Computed values

## a-HfO2 with a surface OH coverage of 6.7 per nm², tetrakis(dimethylamido)hafnium adsorbed on a full inhibitor layer of trichloro(propyl)silane (bound by Si(nPr)Cl3 + H* → SiC3H7Cl2* + HCl; 2.5 per nm²), less one molecule per cell,, 1.19 nm² surface unit cell, gas-phase pressure of 10 Pa
transition-state theory on ωB97M-V//r2SCAN+rVV10 results
remark: not checked against measurements; one patch of a glass that a learned potential made; with estimated vibrations
log10(equilibrium coverage) of the molecularly adsorbed species at 250 °C, as a fraction of sites and with reactions neglected: -5.3

## clean W(110), AlCl3 adsorbed on a full inhibitor layer of (dimethylamino)trimethylsilane (bound by SiMe3(NMe2) → SiC5H14N* + ½ H2; 2.0 per nm²), 1.48 nm² surface unit cell, gas-phase pressure of 10 Pa
transition-state theory on r2SCAN+rVV10 results
remark: not checked against measurements; with estimated vibrations
log10(equilibrium coverage) of the molecularly adsorbed species at 250 °C, as a fraction of sites and with reactions neglected: -0.2

## a-SiO2 with a surface OH coverage of 4.1 per nm², tricarbonyl(2,3-dimethylbutadiene)ruthenium adsorbed on a full inhibitor layer of acetic acid (bound by AcOH + OH* → C2H3O2* + H2O; 3.4 per nm²), less one molecule per cell,, 1.45 nm² surface unit cell, gas-phase pressure of 10 Pa
transition-state theory on rev-vdW-DF2//r2SCAN+rVV10 results
remark: not checked against measurements; one patch of a glass that a learned potential made; the slab has a lower form; with estimated vibrations
log10(equilibrium coverage) of the molecularly adsorbed species at 250 °C, as a fraction of sites and with reactions neglected: -9.1

## amorphous MoO3 with 4.1 OH per nm² (a model of molybdenum's native oxide), tetrakis(dimethylamido)molybdenum adsorbed, 1.46 nm² cell, gas at 10 Pa
transition-state theory on optB88-vdW//r2SCAN+rVV10 results
remark: not checked against measurements; one patch of a glass that a learned potential made
log10(equilibrium coverage) of the molecularly adsorbed species at 250 °C, as a fraction of sites and with reactions neglected: 0.0

## hydroxylated m-ZrO2(-111), bridging OH coverage 4.5 nm⁻², tetrakis(dimethylamido)hafnium adsorbed on a full inhibitor layer of aniline (bound by aniline + OH* → C6H6N* + H2O; 2.3 per nm²), less one molecule per cell,, 1.33 nm² surface unit cell, gas-phase pressure of 10 Pa
transition-state theory on HSE06-D3(BJ)//r2SCAN+rVV10 results
remark: not checked against measurements; with estimated vibrations
log10(equilibrium coverage) of the molecularly adsorbed species at 250 °C, as a fraction of sites and with reactions neglected: -3.0

## a-TiO2 with a surface OH coverage of 4.1 per nm², bis(2,4-dimethylpentadienyl)ruthenium adsorbed, 1.46 nm² surface unit cell, gas-phase pressure of 10 Pa
transition-state theory on HSE06-D3(BJ)//r2SCAN+rVV10 results
remark: not checked against measurements; one patch of a glass that a learned potential made
log10(equilibrium coverage) of the molecularly adsorbed species at 250 °C, as a fraction of sites and with reactions neglected: -0.3

## amorphous Al2O3 with 7.2 OH per nm², Mo(CO)6 adsorbed on a full inhibitor layer of 1-octanethiol (bound by OctSH + OH* → C8H17S* + H2O; 4.5 per nm²), less one molecule per cell,, 1.11 nm² cell, gas at 10 Pa
transition-state theory on ωB97M-V//r2SCAN+rVV10 results
remark: not checked against measurements; one patch of a glass that a learned potential made; the slab has a lower form; with estimated vibrations
log10(equilibrium coverage) of the molecularly adsorbed species at 250 °C, as a fraction of sites and with reactions neglected: -8.8

## amorphous Si3N4 with 4.3×10¹⁴ cm⁻² NH2 and 4.3×10¹⁴ cm⁻² NH, HfI4 adsorbed on a full inhibitor layer of butanal (bound by butanal → C4H8O*; 0.9 per nm²), 1.16 nm² surface unit cell, gas-phase pressure of 10 Pa
transition-state theory on r2SCAN+rVV10 results
remark: not checked against measurements; one patch of a glass that a learned potential made; the slab has a lower form; with estimated vibrations
log10(equilibrium coverage) of the molecularly adsorbed species at 250 °C, as a fraction of sites and with reactions neglected: 0.0